Calculated properties

## Sr2Zr2P3Cl3 (Amm2)
DFT-PBE results
remark: doubtful
density of states within about 0.2 eV of the Fermi level: 0.102 states/eV per atom

## TaReSe4 (P-6m2), at 2 GPa
revPBE results
density of states within about 0.2 eV of the Fermi level: 0.721 states/eV per atom

## HfTiN (Pmn21), -1.2% biaxial strain in the (010) plane
DFT-PBE results
density of states within about 0.2 eV of the Fermi level: 0.448 states/eV per atom

## HfWN2 (P3m1)
DFT-PBEsol results
density of states within about 0.2 eV of the Fermi level: 0.264 states/eV per atom

## TaSiC2 (R3m)
DFT-r2SCAN results
density of states within about 0.2 eV of the Fermi level: 0.366 states/eV per atom
mean Fermi velocity: 3.752 10⁵ m/s

## Ba2BiNbO6 (barium bismuth niobium oxide) (P4/mmm), on the lattice of Sr2BiNbO6
DFT-PBE results
density of states within about 0.2 eV of the Fermi level: 0.130 states/eV per atom

## HfTaSe2Te2, isolated sheet, +1% uniaxial strain along a shortest lattice vector
DFT-PBE results
density of states within about 0.2 eV of the Fermi level: 0.467 states/eV per atom

## Pb2SiGe3 (Cm)
DFT-r2SCAN results
density of states within about 0.2 eV of the Fermi level: 0.083 states/eV per atom

## NbGa3 (I4/mmm)
DFT (LDA) results
density of states within about 0.2 eV of the Fermi level: 0.161 states/eV per atom
mean Fermi velocity: 3.480 10⁵ m/s

## TaNbAsP (Imm2), -3.6% biaxial strain in the (010) plane
DFT-r2SCAN results
density of states within about 0.2 eV of the Fermi level: 0.142 states/eV per atom
energy relative to the unstrained cell: 41.34 meV/atom
mean in-plane stress, positive in tension: -11.35 GPa

## Cu2NiSnS4 (I-42m)
DFT-PBEsol results
density of states within about 0.2 eV of the Fermi level: 0.701 states/eV per atom
spin polarisation near the Fermi level: -15.57 %
largest spin moment on one atom: 0.396 μB

## PtNiSi2 (platinum nickel silicide) (Pmn21), +1.6% biaxial strain in the (100) plane, other dimensions held
revPBE results
density of states within about 0.2 eV of the Fermi level: 0.322 states/eV per atom